Within RPBE, the (11-20) Cu31Ga14Zn6 surface (#160) (remark: on the Cu9Zn2Ga4 side of (11−20), C next to Cu, O to Cu and Ga) is found to have a barrier to splitting gaseous CO2 in RPBE of 1.11 eV and a transition-state energy for splitting CO2 in RPBE of 1.11 eV.

the (0001) La2Pd6Si surface (#166) was studied in RPBE (remark: on (0001), C next to La and Pd, O to La), where its barrier to splitting gaseous CO2 in RPBE equals 1.34 eV, its barrier to splitting adsorbed CO2 in RPBE equals 1.66 eV and its transition-state energy for splitting CO2 in RPBE equals 1.34 eV.

the (001) Cu7MgV6 surface (#12) was studied in RPBE (remark: on (001), C next to Cu, O to Cu and Mg), where its barrier to splitting gaseous CO2 in RPBE equals 0.67 eV, its barrier to splitting adsorbed CO2 in RPBE equals 0.93 eV, its transition-state energy for splitting CO2 in RPBE equals 0.67 eV and its energy of CO2's fragments side by side in RPBE equals 0.32 eV.

Within RPBE, the (100) surface of GaNb4Se8 (F-43m) (remark: on (100), nearest to Nb) is found to have a barrier to splitting gaseous CO2 in RPBE of 1.43 eV, a transition-state energy for splitting CO2 in RPBE of 1.43 eV and an energy of CO2's fragments side by side in RPBE of -0.21 eV.

Within RPBE, the (10-10) LiNi5Sn3 surface (#182) (remark: on (10−10), C next to Ni, O to Li, Ni and Sn) is found to have a barrier to splitting gaseous CO2 in RPBE of 0.54 eV, a barrier to splitting adsorbed CO2 in RPBE of 0.73 eV, a transition-state energy for splitting CO2 in RPBE of 0.54 eV and an energy of CO2's fragments side by side in RPBE of 0.26 eV.

The (131) surface of YNi15Sb4 (P4/m) was studied in RPBE (remark: on (131), with the saddle 0.09 eV below the gas), where its barrier to splitting gaseous CO2 in RPBE equals 0.00 eV.

Within RPBE, the (10-1) vanadium(III) sulfide surface (#11) (remark: on (10−1), nearest to V) is found to have a barrier to splitting gaseous CO2 in RPBE of 2.38 eV and a transition-state energy for splitting CO2 in RPBE of 2.38 eV.

The (110) surface of CoMn7O8 (F-43m) was studied in RPBE (remark: on the CoMn3O4 side of (110), next to Mn), where its barrier to splitting gaseous CO2 in RPBE equals 1.18 eV, its transition-state energy for splitting CO2 in RPBE equals 1.18 eV and its energy of CO2's fragments side by side in RPBE equals 0.64 eV.